Computed values

We ran LDA on intermetallic RhCo3 [P21/m] (-4.5% (100) biaxial strain) (remark: doubtful) and found that its energy relative to the unstrained cell is 64.61 meV/atom.

When lead zirconium oxide [Amm2] (-1.2% (001) biaxial strain) is calculated with PET-MAD-S 1.6 (machine-learned potential), the energy relative to the unstrained cell is 3.654 meV/atom and the mean in-plane stress, positive in tension is -3.375 GPa.